r2SCAN+U gives rhombohedral CdNiF6 (space group R-3) a ρ_calc of 5.43 g cm⁻³ and a ΔE vs. competing phases of 60 meV/atom.